r2SCAN on r2SCAN+rVV10 geometries run on TaN(100) (cubic, clean, distorted), surface N atom (bonded to 5 Ta, and to Si of the adsorbate; 0.6 Å below the adsorbate-free surface's top heavy atom) beside intact adsorbed SiH3(NiPr2), θ = 0.65 nm⁻² (remark: the thin slab distorts; the surface is metastable, as it has a lower form; at best metastable, as a reacted form is lower) finished: Bader charge of N (ground state) = -2.00 e, Bader charge of N (with the core hole, counting its charge) = -1.60 e
r²SCAN run on wurtzite GaN (P6_3mc), nearest-neighbor Sc_{Ga}–V_{N} pair, net charge +1 e (remark: the vacancy's electrons may be shared out unevenly) finished: Bader charge of N (mean over 2 atoms 3.7 Å from the defect's centre) = -1.60 e
r2SCAN on r2SCAN+rVV10 geometries run on adsorbate-free β-Si3N4(10-10), surface N atom (bonded to 2 Si, and to Si of the adsorbate; level with the adsorbate-free surface's top heavy atom) beside reacted SiMe3Cl (split into C3H9Si (on N) and Cl (on Si)), θ = 0.76 nm⁻² (remark: other products may be lower) finished: Bader charge of N (ground state) = -2.29 e, Bader charge of N (with the core hole, counting its charge) = -1.72 e
r2SCAN on r2SCAN+rVV10 geometries run on adsorbate-free W (110) facet, N atom (in C8H21N2Si; bonded to 2 C and Si, and to W of the surface) of reacted SiH2(NEt2)2 (split into C8H21N2Si (on W) and H (on W)), θ = 0.67 nm⁻² (remark: other products may be lower) finished: Bader charge of N (ground state) = -1.48 e, Bader charge of N (with the core hole, counting its charge) = -1.33 e, adsorbate's gain of Bader electrons with the core hole (which overstates the charge transfer) = 0.72
r2SCAN on r2SCAN+rVV10 geometries run on chlorine-passivated Si0.5Ge0.5(100)-2×1 surface (one Cl on each dimer atom), N atom (bonded to 2 C and Hf; one of 3 alike) of intact adsorbed Hf(NMe2)4, θ = 0.82 nm⁻² (remark: one random arrangement of the alloy; at best metastable, as a reacted form is lower) finished: Bader charge of N (ground state) = -1.31 e, Bader charge of N (with the core hole, counting its charge) = -1.20 e, adsorbate's gain of Bader electrons with the core hole (which overstates the charge transfer) = 0.13, range of the initial-state N 1s shifts over the like atoms (highest less lowest) = 0.08 eV
r²SCAN run on an extra N atom in amorphous Ti35Si22N43, in one cell, at the most stable site, with nearby atoms Si 1.73, Ti 2.03, Ti 2.06, Ti 2.28, Ti 2.31 Å away (remark: a learned potential made the glass) finished: Bader charge of N = -1.94 e, rough partial volume of N = 5.4 Å³, largest displacement of a host atom (one of Si) = 0.83 Å
r2SCAN on r2SCAN+rVV10 geometries run on Si(100)-(2×1), with one F on each dimer atom, N atom (bonded to 2 C and Zr; one of 3 alike) of intact adsorbed Zr(NMe2)4, coverage 0.85 per nm² (remark: at best metastable, as a reacted form is lower) finished: Bader charge of N (ground state) = -1.29 e, Bader charge of N (with the core hole, counting its charge) = -1.21 e, adsorbate's gain of Bader electrons with the core hole (which overstates the charge transfer) = 0.14, range of the initial-state N 1s shifts over the like atoms (highest less lowest) = 0.18 eV
r2SCAN on r2SCAN+rVV10 geometries run on bare TiN (100) substrate, N atom (in C4H12NSi; bonded to 2 C and Si, and to Ti of the surface) of the adsorbed product of the step SiH2(NEt2)2 → SiH2(NEt2)* + NEt2*, θ = 0.86 nm⁻² (remark: the program warned about the relaxation's electronic state; the product may have lower forms; the hole is probably overscreened in this small cell) finished: Bader charge of N (with the core hole, counting its charge) = -1.33 e, adsorbate's gain of Bader electrons with the core hole (which overstates the charge transfer) = 0.49
r2SCAN on r2SCAN+rVV10 geometries run on HfO2(001) (monoclinic, fluorinated, bridging F: 7.6 nm⁻²), N atom (bonded to 2 C and Si, and to Hf of the surface) of intact adsorbed SiMe3(NMe2), θ = 0.95 nm⁻² (remark: one of several forms of this termination; the surface is metastable, as it has a lower form) finished: Bader charge of N (ground state) = -1.45 e, Bader charge of N (with the core hole, counting its charge) = -1.29 e, adsorbate's gain of Bader electrons with the core hole (which overstates the charge transfer) = 0.15
r²SCAN run on h-BN, nearest-neighbor Al_{B}–C_{B} pair, experimental lattice constants, q = +1 finished: Bader charge of N (mean over 2 atoms 2.8 Å from the defect's centre) = -2.27 e, Bader charge of B (one atom 2.8 Å from the defect's centre) = 2.21 e, Bader charge of B (one atom 3.3 Å from the defect's centre) = 2.22 e, Bader charge of B (mean over 4 atoms 3.4 Å from the defect's centre) = 2.22 e, Bader charge of B (mean over 2 atoms 3.8 Å from the defect's centre) = 2.21 e, Bader charge of B (one atom 3.9 Å from the defect's centre) = 2.22 e
r²SCAN run on w-AlN, nearest-neighbor Sc_{Al}–Si_{Al} pair, net charge +1 e finished: Bader charge of N (one atom 1.1 Å from the defect's centre) = -2.27 e, Bader charge of N (one atom 2.3 Å from the defect's centre) = -2.38 e, Bader charge of N (one atom 2.4 Å from the defect's centre) = -2.38 e, Bader charge of N (mean over 2 atoms 2.6 Å from the defect's centre) = -2.25 e, Bader charge of Al (mean over 2 atoms 2.7 Å from the defect's centre) = 2.40 e, Bader charge of N (one atom 3.2 Å from the defect's centre) = -2.38 e
r2SCAN on r2SCAN+rVV10 geometries run on bare Ir(111), N atom (in C6H18N3Ti; bonded to 2 C and Ti, and to Ir of the surface; one of 2 alike) of the adsorbed product of the step Ti(NMe2)4 → Ti(NMe2)3* + NMe2*, coverage 0.98 per nm² (remark: the product may have lower forms) finished: Bader charge of N (ground state) = -1.17 e, Bader charge of N (with the core hole, counting its charge) = -1.17 e, adsorbate's gain of Bader electrons with the core hole (which overstates the charge transfer) = 0.73